Calculated properties

- wurtzite zinc oxide, tin–nitrogen defect pair (Sn_Zn–N_O), Cs-symmetric defect, net charge +1: PBEsol at r²SCAN's lattice mean distance from N to 3 Zn neighbours (for the defect's N) 1.958 Å